Calculated properties

## Ni2Fe3Nb(PO4)6 in R3, No. 146
r²SCAN+U shifted to the HSE06 gap results
direct optical absorption onset E_onset at 1 μm⁻¹: 4.18 eV
calculated onset energy in excess of the band gap Eg: 0.13 eV
direct optical absorption onset E_onset at 10 μm⁻¹: 4.35 eV
linear absorption coefficient (direct transitions, 589 nm): 0.00 per μm
ideal PCE at 0.5 μm absorber thickness (direct transitions only): 0.0 %

## C6H28As4N2O20Zn4 in P-1, No. 2
r²SCAN+rVV10 shifted to the HSE06 gap results
direct optical absorption onset E_onset at 1 μm⁻¹: 5.86 eV
calculated onset energy in excess of the band gap Eg: 0.51 eV
direct optical absorption onset E_onset at 10 μm⁻¹: 6.62 eV
linear absorption coefficient (direct transitions, 589 nm): 0.00 per μm
ideal PCE at 0.5 μm absorber thickness (direct transitions only): 0.0 %

## CuAu2F8 in P2_1/c, No. 14
r²SCAN shifted to the HSE06 gap results
direct optical absorption onset E_onset at 1 μm⁻¹: 3.82 eV
calculated onset energy in excess of the band gap Eg: 0.02 eV
direct optical absorption onset E_onset at 10 μm⁻¹: 3.85 eV
linear absorption coefficient (direct transitions, 589 nm): 0.00 per μm
ideal PCE at 0.5 μm absorber thickness (direct transitions only): 0.2 %

## TlGdMo2O8 in P-3m1
r²SCAN shifted to the HSE06 gap results
direct optical absorption onset E_onset at 1 μm⁻¹: 5.10 eV
calculated onset energy in excess of the band gap Eg: 0.11 eV
direct optical absorption onset E_onset at 10 μm⁻¹: 5.43 eV
linear absorption coefficient (direct transitions, 589 nm): 0.00 per μm
ideal PCE at 0.5 μm absorber thickness (direct transitions only): 0.0 %

## C8H8B2F4 in P2_1/c, No. 14
r²SCAN+rVV10 shifted to the HSE06 gap results
direct optical absorption onset E_onset at 1 μm⁻¹: 3.90 eV
calculated onset energy in excess of the band gap Eg: 0.01 eV
direct optical absorption onset E_onset at 10 μm⁻¹: 4.02 eV
linear absorption coefficient (direct transitions, 589 nm): 0.00 per μm
ideal PCE at 0.5 μm absorber thickness (direct transitions only): 0.1 %

## SrAl3CmO7 in Cmm2, No. 35
r²SCAN shifted to the HSE06 gap results
direct optical absorption onset E_onset at 1 μm⁻¹: 5.88 eV
calculated onset energy in excess of the band gap Eg: 0.44 eV
direct optical absorption onset E_onset at 10 μm⁻¹: 6.98 eV
linear absorption coefficient (direct transitions, 589 nm): 0.00 per μm
ideal PCE at 0.5 μm absorber thickness (direct transitions only): 0.0 %

## K4SrSi3O9 in Ama2, No. 40
r²SCAN shifted to the HSE06 gap results
direct optical absorption onset E_onset at 1 μm⁻¹: 6.74 eV
calculated onset energy in excess of the band gap Eg: 0.77 eV
direct optical absorption onset E_onset at 10 μm⁻¹: 7.79 eV
linear absorption coefficient (direct transitions, 589 nm): 0.00 per μm
ideal PCE at 0.5 μm absorber thickness (direct transitions only): 0.0 %

## K2IF in P4/nmm, No. 129
r²SCAN shifted to the HSE06 gap+SOC results
direct optical absorption onset E_onset at 1 μm⁻¹: 5.17 eV
calculated onset energy in excess of the band gap Eg: 0.04 eV
direct optical absorption onset E_onset at 10 μm⁻¹: 5.95 eV
linear absorption coefficient (direct transitions, 589 nm): 0.00 per μm
ideal PCE at 0.5 μm absorber thickness (direct transitions only): 0.0 %